Nb1 Ta2 W1 (No. 216) | HSEsol | computed band gap: 0.00 eV